Computed values

We ran hybrid DFT (HSE06) on Si on B's site in BaGa(BO3)F2 (P63/m) (remark: further charges may be stable) and found that its transition level above valence band (+1/-1) is 6.09 eV and its transition level below conduction band (+1/-1) is 1.12 eV.

When Hf-site Ca paired with Hf-site Sc in m-HfO2 is calculated with PBE0 (remark: the host may rearrange around Ca_Hf–Sc_Hf(0); the host may rearrange around Ca_Hf–Sc_Hf(-1)), the transition level above valence band (0/-1) is 1.30 eV.

When a B vacancy defect in YMoB4 (Pbam) (site 4h at 0.21 0.81 0.5) is calculated with r2SCAN with HSE06 band edges, the unpaired electrons (charge +1) is 0.00 and the unpaired electrons (charge 0) is 1.

When an Au vacancy defect in K3Au3Sb2 (R-3m) (in the growth that favours it most) is calculated with r2SCAN+rVV10 with HSE06 band edges, the formation energy with Fermi level in mid gap is 0.90 eV.

We ran DFT (r2SCAN) on a random alloy of Sc1.5Gd0.5O3 (Ia-3) and found that its mean nearest neighbour distances (Sc–O) is 2.14 Å and its mean nearest neighbour distances (Gd–O) is 2.28 Å.

We ran r2SCAN+rVV10 with HSE06 band edges on H in an interstitial position in Se2S (C2) and found that its transition level above valence band (+1/0) is 0.60 eV, its transition level below conduction band (+1/0) is 1.44 eV, its transition level above valence band (0/-1) is 1.08 eV and its transition level below conduction band (0/-1) is 0.96 eV.

When a statistically disordered mixed crystal of Bi12Ge0.333Sn0.667O20 (I23) is calculated with DFT (r2SCAN), the mean nearest neighbour distances (Ge–O) is 1.77 Å and the mean nearest neighbour distances (Sn–O) is 1.96 Å.

We ran r2SCAN+rVV10 with HSE06 band edges on a S-on-As antisite defect in InAsS4 (I-4) (in the growth that favours it most) and found that its formation energy with Fermi level in mid gap is 1.65 eV.